DFT results

Task: estimate the optB88-vdW result for spinel CdTm2S4.
Answer: E_form -1.81 eV atom⁻¹

Task: estimate the DFT (r2SCAN) result for iridarsenite (IrAs2).
Answer: E_form -0.56 eV atom⁻¹

Task: estimate the r2SCAN+rVV10 result for monoclinic TiS3 in P2_1/m.
Answer: E_form -1.16 eV atom⁻¹

Task: estimate the BLYP result for zinc-blende CuF.
Answer: E_form -0.98 eV atom⁻¹